DFT results

r2SCAN predicts that the (0 0 1) facet of Al₃CuAs₂Se₂ (#115) (remark: may be polar) has a surface energy of 1.13 J/m².
r2SCAN gives the (112̄0) facet of MgLiH₃ (#161) a surface energy of 0.68 J/m².
r2SCAN gives the (011̄5) facet of MnCdTe₂ (#160) (remark: may be polar) a surface energy of 0.43 J/m².
r2SCAN predicts that the (100) surface of Al4SiC4 (Pnma) (remark: may be polar) has a surface energy of 2.06 J/m².
r2SCAN predicts that the (2 1 1) facet of perovskite SnBaO₃ has a surface energy of 1.40 J/m².
r2SCAN predicts that the (100) surface of FeNiSi (Pnma) has a surface energy of 2.25 J/m².
r2SCAN predicts that the (1 1 2) facet of Zn₂SeS (#115) has a surface energy of 0.47 J/m².
r2SCAN gives the (1 1 0) facet of K₂Se₃ (#36) a surface energy of 0.20 J/m².
r²SCAN+rVV10 predicts that the (0 1 0) facet of Sn₂Pr (#65) has a surface energy of 0.96 J/m².
r2SCAN predicts that the (1 1 0) facet of BeZnSi₂N₄ (#7) (remark: may be polar) has a surface energy of 2.18 J/m².
r2SCAN predicts that the (011̄5) facet of AlCo₂Fe₂ (#166) has a surface energy of 2.40 J/m².
r2SCAN predicts that the (210) surface of Ca3PCl3 (Pm-3m) has a surface energy of 0.63 J/m².
r²SCAN+rVV10 gives the (312) surface of chalcopyrite CdSnAs2 (I-42d) a surface energy of 0.79 J/m².
r2SCAN gives the (1 0 0) facet of half-Heusler NiYSb (nonmagnetic calculation) (remark: may be polar) a surface energy of 1.31 J/m².
r2SCAN gives the (0 0 1) facet of L10 NiCo a surface energy of 2.66 J/m².
r2SCAN predicts that the (1 1 4) facet of Mn₂WB₄ (#71) has a surface energy of 2.16 J/m².
r2SCAN predicts that the (10-11) surface of Fe4CoAl (P3m1) has a surface energy of 2.45 J/m².
r2SCAN predicts that the (3 1 2) facet of GaNiV₆ (#200) has a surface energy of 2.54 J/m².
r2SCAN gives the (1 1 0) facet of half-Heusler ZnLiAs a surface energy of 0.58 J/m².
r2SCAN predicts that the (2 1 0) facet of CsCl-type BeTi has a surface energy of 2.83 J/m².
r²SCAN+rVV10 predicts that the (1 0 3) facet of stannite HgCu₂SiTe₄ has a surface energy of 0.53 J/m².
r2SCAN gives the (101̄2) facet of Ir₃Zr₇ (#186) a surface energy of 1.82 J/m².
r2SCAN gives the (1 1 0) facet of MgCaLiSiN₃ (#12) a surface energy of 1.41 J/m².
r2SCAN predicts that the (1 0 0) facet of Sn₂Cd₂As₃N (#5) has a surface energy of 0.62 J/m².